- Pt2Ti2GeSi [Pm, #6], substitutional As on the Si site (site 3 of 4), 1 out of 8: DFT-r2SCAN a-axis lattice constant 10.24 Å, b-axis lattice constant 4.180 Å, lattice constant c 10.24 Å, average of the 4 shortest interatomic distances from the doping site 2.592 Å, relative change in mean atomic volume 0.329 %
- IrNi7GeSi7 [Pm], Mn substituting for Ni (site 3 of 7), 14.3% Mn: DFT-r2SCAN a-axis lattice constant 5.268 Å, b-axis lattice constant 3.228 Å, lattice constant c 11.68 Å, average of the 10 shortest interatomic distances from the doping site 2.516 Å, relative change in mean atomic volume -0.057 %
- Y6N5F [C2/m, #12]: DFT-r2SCAN a-axis lattice constant 6.007 Å, b-axis lattice constant 10.39 Å, lattice constant c 5.996 Å, crystallographic density D_x 5.860 g/cm3, avg. NN distance r_NN 2.369 Å, lattice parameter β (conventional cell) 109.6 degrees
- AlGa3Y4 [Pmm2, #25]: DFT-r2SCAN a-axis lattice constant 4.079 Å, b-axis lattice constant 4.362 Å, lattice constant c 10.91 Å
- Ga2InP3 [C2, #5]: DFT-r2SCAN a-axis lattice constant 12.48 Å, b-axis lattice constant 5.601 Å, lattice constant c 7.931 Å
- Ru2SrO6 [P-31m, #162], substitutional Mg on the Ru site, 25% Mg substitution: DFT-r2SCAN a-axis lattice constant 5.236 Å, lattice constant c 5.182 Å, average of the 6 shortest interatomic distances from the doping site 2.041 Å, relative change in mean atomic volume 0.085 %
- Al5InBa5 [P-6m2, #187]: DFT-r2SCAN a-axis lattice constant 6.095 Å, lattice constant c 11.32 Å
- GaCuNiLa [R3m, #160], substitutional Pt on the Ni site, 1 out of 8: DFT-r2SCAN a-axis lattice constant 4.237 Å, lattice constant c 14.76 Å, average of the 7 shortest interatomic distances from the doping site 2.675 Å, relative change in mean atomic volume 1.152 %